Crystal, Symmetry, System, Method, Result, expt.
PdAu2, Cmcm, -, DFT-PBE, a-axis length 4.072 Å; b-axis length 12.22 Å; cell parameter along the c axis 4.096 Å; ρ 16.30 g/cm3; mean nearest-neighbour (NN) spacing 2.866 Å; shortest interatomic distance d_min 2.855 Å, -
W₂Se₃Te, P3̄m1, -, PBE+D3(BJ), a-axis length 3.333 Å; cell parameter along the c axis 26.07 Å, -
PbHgS2, R3m, -, DFT-r2SCAN, a-axis length 4.104 Å; cell parameter along the c axis 22.60 Å; ρ 7.133 g/cm3; mean nearest-neighbour (NN) spacing 2.617 Å; shortest interatomic distance d_min 2.542 Å, -
TiWCu4, F-43m, "Ta substituting for W, 25% Ta", DFT-PBE, a-axis length 6.864 Å; mean dopant–neighbour distance over the 16 closest atoms 2.897 Å; change in cell volume per atom 0.991 %, -
NbC, -, "(001) film, about 9 Å thick", DFT-PBEsol, a-axis length 3.145 Å; mean nearest-neighbour (NN) spacing 2.129 Å; z_max − z_min of the atomic positions 6.736 Å, -
AlGaO₃, R3m, -, DFT-PBEsol, a-axis length 3.087 Å; cell parameter along the c axis 35.27 Å, -
Hf₃S₄Se₂, -, ultrathin sheet, DFT-PBEsol, a-axis length 3.636 Å; b-axis length 18.86 Å; z_max − z_min of the atomic positions 3.241 Å, -
TaGaC₂, R3m, -, DFT-PBE, a-axis length 3.441 Å; cell parameter along the c axis 16.24 Å; ρ 8.220 g/cm3; mean nearest-neighbour (NN) spacing 2.033 Å; shortest interatomic distance d_min 1.981 Å, -
HfTeS, -, ultrathin sheet, DFT-r2SCAN, a-axis length 3.787 Å; mean nearest-neighbour (NN) spacing 2.654 Å; z_max − z_min of the atomic positions 3.747 Å; mean interatomic distance between sulfur and its 3 nearest neighbouring atoms 2.552 Å; mean interatomic distance between tellurium and its 3 nearest neighbouring atoms 2.880 Å, -
NiTi₂HfSi₄, Pm, -, DFT-PBEsol, a-axis length 4.943 Å; b-axis length 3.736 Å; cell parameter along the c axis 6.515 Å; conventional unit cell angle β 100.6 °, -
defect chalcopyrite In₂ZnSe₄, -, -1% biaxial strain in the (001) plane, DFT-PBEsol, a-axis length 5.619 Å; cell parameter along the c axis 11.62 Å, "unstrained In2ZnSe4 (defect chalcopyrite, I-4): a = 5.69, c = 11.4 Å (298 K)"
Al₂GaPAs₂, Imm2, -, DFT-PBE, a-axis length 4.003 Å; b-axis length 12.00 Å; cell parameter along the c axis 5.657 Å, -